crystal; system; functional; remark; C_Q(¹⁷O) [MHz]
amorphous InGaZnO4 of low density (5.53 g/cm³); O atom (bonded to 2 Ga and 1 Zn at 1.79 to 1.98 Å), defect-free, quenched sample 8; r2SCAN with semicore states; "such values missed their lab check; a learned potential made the glass; the sign means little, as η is near 1"; -4.16